Within RPBE at r²SCAN's lattice, a pair made of nitrogen incorporated on the oxygen sublattice and carbon incorporated on the oxygen sublattice in m-zirconia (charge +2, at a 3-fold site of O, C1 symmetry) is found to have a C–N bond length at the defect of 1.240 Å.